Crystal & Symmetry & Functional & V/N [Å^3/atom] \\
\hline
trigonal SnZn$_{4}$Te$_{5}$ & P3m1 & DFT (PBEsol) & 30.5 \\
rhombohedral Cs$_{2}$SnHgBr$_{6}$ & R$\bar{3}$ & HSEsol & 35.7 \\